Compound	Space group	Method	Volume [Å³ per atom]
AuFe2Ga4PtRh8	I4/mmm, No. 139	PBEsol	13.7
SrAg3Ga2	C2/m	PBEsol	20.7